Task: estimate the r²SCAN result for trigonal Ge2In2Sr (P-3m1).
Answer: nearest-neighbour In–Ge distance 2.73 angstrom and nearest-neighbour Sr–Ge distance 3.24 angstrom